Simulation summary

Compound  Space group  Theory  Root-mean-square Fermi velocity [10⁵ m/s]  Plasma frequency along a [eV]  Plasma frequency along b [eV]  Plasma frequency along c [eV]
Ni4Al3Ge  R3  DFT-r2SCAN  5.69  4.02  4.02  4.23